{"compound": "rhombohedral La4Ge3S12", "space_group": "No. 161", "system": "(10-10) face, outermost layer S, subsurface Ge, from the bulk band edges", "method": "HSE", "valence band maximum below the vacuum level [eV]": 6.58}
{"compound": "tetragonal HfTiO4 (hafnium titanium oxide)", "space_group": "No. 88", "system": "(112) face, outermost layer O, subsurface 2 O, from the bulk band edges", "method": "r²SCAN", "electron affinity χ [eV]": 3.49}
{"compound": "trigonal SnSrTeO6", "space_group": "No. 149", "system": "V_Te center", "method": "r2SCAN with HSE06 band edges", "unpaired electron count at charge +3": 1, "unpaired electron count at charge +2": 0.00, "unpaired electron count at charge +1": 1, "unpaired electron count at charge 0": 0.00, "unpaired electron count at charge -1": 1, "unpaired electron count at charge -2": 0.00}
{"compound": "BN", "space_group": "F-43m", "system": "C on N's site next to Si on B's site", "method": "HSE", "E_bind for Fermi level at the valence band maximum (> 0 is attractive) [eV]": -0.24, "E_bind for Fermi level in the middle of the gap (> 0 is attractive) [eV]": 1.04, "E_bind for Fermi level at the conduction band minimum (> 0 is attractive) [eV]": 0.92, "E_bind for neutral defects (> 0 is attractive) [eV]": 5.80}
{"compound": "tetragonal ScNiC2 (scandium nickel carbide)", "space_group": "No. 129", "system": "(111) face, outermost layer C, subsurface ScC", "method": "r²SCAN", "isotropic surface stress f (tensile positive) [N/m]": 2.1}
{"compound": "cubic In2O3", "system": "F_i–H_i", "method": "PBE0", "trap level E_t − E_v (+/0) [eV]": 0.66}
{"compound": "monoclinic CdCu2SiTeSe3", "space_group": "No. 8", "system": "(001) face, outermost layer a half-occupied layer of Cu, subsurface 2 Se, from the bulk band edges", "method": "HSE", "electron affinity χ [eV]": 4.01}
{"compound": "tetragonal intermetallic Hf2Au", "space_group": "No. 139", "system": "(101) face, outermost layer Au, subsurface Hf and, on the other side, outermost layer Hf, subsurface Hf", "method": "r²SCAN", "average surface energy of the two slab faces [J/m²]": 2.17, "average of the principal surface stresses (mean of both faces, tension positive) [N/m]": 2.0}